Computed values

When an O atom (bonded to C and Si) of intact adsorbed Si(nPr)(OMe)3 on dried amorphous SiO2, with strained, exposed Si and 1.4 free OH per nm² (coverage 0.69 per nm²) is calculated with r2SCAN ΔSCF on r2SCAN+rVV10 geometries (remark: its lab check passed, but had no case like this; one small patch, and a learned potential made the glass; the surface is metastable, as it has a lower form), the O 1s binding energy (referenced to the vacuum level of the adsorbate-free surface, calibrated to one measured line) is 538.45 eV, the O 1s chemical shift referenced to the substrate's own O 1s line is 0.28 eV, the initial-state term of ΔEB(O 1s) relative to the substrate line is 0.25 eV and the core-hole screening contribution to the O 1s BE shift relative to the substrate signal is 0.03 eV.